formula & system & functional & remark & wave number (harmonic) [cm^-1] \\
\hline
a-SiO2 surface at a coverage of 4.1 OH/nm² & band of the symmetric C-H stretch of CH3 bonded to C (mixed with the antisymmetric C-H stretch of CH3 bonded to N; one mode per cell) at the reacting site after the step O-H* + (O)2Hf(NEtMe)2* → (O)3Hf(NEtMe)* + HNEtMe (earlier: Hf(NEtMe)4 binds at O-H and loses NEtMe as HNEtMe, then the grafted group loses NEtMe as HNEtMe to another O-H), cell area 1.5 nm² & rev-vdW-DF2 & such values missed their lab check in r2SCAN+rVV10; one small patch, and a learned potential made the glass; the product may have lower forms & 2939 \\